Calculated properties

According to DFT (LDA), CsAuMnTe2 (Cmme) (on the lattice of CsAuHgTe2) has a net moment of 1.00 μB per atom.
According to r2SCAN+SOC, Ca2FeN2 (C2/m) (remark: not the ground state) has a net moment of 0.40 μB per atom.